Computed values

Q: What does r2SCAN + T-matrix and Boltzmann transport give for a substitutional Ga impurity at the C site (Ga_C) in zinc-blende SiC (charge +2, 3 unpaired electrons, no free-carrier scattering) (remark: this method missed its lab check on dopants that give free carriers; the defect's scattering is probably a little low; leaves out scattering by the defect's spin or reorientation; may not be converged in the phonon mesh; rough, as it's largely extrapolated to long waves)?
A: The lattice thermal conductivity at 300 K (1e21 defects/cm³) is 78.6 W/(m K).